According to PET-MAD-S 1.6+D3(BJ) (machine-learned potential), the (11-20) surface of Mg2Cd3S3Se2 in R3m (8.3 Å film) has a γ_surf of 0.58 J m⁻².
According to PBEsol+D3(BJ), the (001) surface of SrSnF6 in Fm-3m (17.5 Å film) has a γ_surf of 0.36 J m⁻².
According to PET-MAD-S 1.6 (machine-learned potential), the rhombohedral PtPd₂Ge₄ (112̄0) surface in R3̄m (9.8 Å slab) has a γ_surf of 1.02 J m⁻².
According to GAM, the orthorhombic Mg₂Zn₃SSe₄ (100) surface in Imm2 (8.0 Å slab) (remark: doubtful: it includes the strain energy of another functional's geometry) has a γ_surf of 0.34 J m⁻².
According to r2SCAN+rVV10, the rhombohedral NiAgCu₄Al₂ (112̄0) surface in R3m (8.3 Å slab) (remark: doubtful: it includes the strain energy of another functional's geometry) has a γ_surf of 1.70 J m⁻².
According to HSE, the rhombohedral Mg₂Cd₂Se₃Te (112̄0) surface in R3m (10.8 Å slab) has a γ_surf of 0.33 J m⁻².
According to HISS, the orthorhombic OsGa₂ (001) surface in Fddd (8.7 Å slab) (remark: doubtful: it includes the strain energy of another functional's geometry) has a γ_surf of 2.30 J m⁻².
At the r2SCAN+D4 level, the (11-20) surface of InAuSb2 in P3m1 (4.3 Å film) (remark: doubtful: it includes the strain energy of another functional's geometry) shows a γ_surf of 0.45 J m⁻².